Simulation summary

[RPBE on r²SCAN+rVV10 geometries] short-circuited W(110)/Hf₀.₅Zr₀.₅O₂(001)/W(110) capacitor with a polar Pca2_1 film, 8 cation planes thick, ordered alloy, bcc W strained to fit the film, abrupt single-domain model, polarization counted from cubic fluorite, with 1 O added for each outermost cation at its top interface, polarized away from the top interface (remark: not checked against measurements): out-of-plane electric field in the film (negative when opposite to the polarization) = 0.3 MV/cm
[RPBE on r²SCAN+rVV10 geometries] wurtzite Al₀.₆₇Sc₀.₃₃N(0001) capacitor with short-circuited Mo(110) electrodes, 8 cation planes thick, ordered alloy with zigzag chains of the rarer cation, bcc Mo strained to fit the film, abrupt single-domain model, with Pt in place of the metal of the electrode's first plane at its top interface, polarized away from the top interface (remark: not checked against measurements; an electrode reconstructed): out-of-plane electric field in the film (negative when opposite to the polarization) = -2.8 MV/cm